Simulation summary

crystal  case  theory  remark  SAM formation energy per molecule vs the unfunctionalized surface and gas-phase precursor (negative if exothermic) [eV]  work function of the surface without the monolayer [eV]
clean Cu(111)  ordered monolayer of the phosphonic acid C10H6F17O3P (R-PO(OH)2 → RPO3* + H2, R = 1H,1H,2H,2H-perfluorodecyl), 2.6 molecules/nm², 1 per cell  r2SCAN+rVV10 on rev-vdW-DF2 geometries  not checked against measurements  -1.53  4.97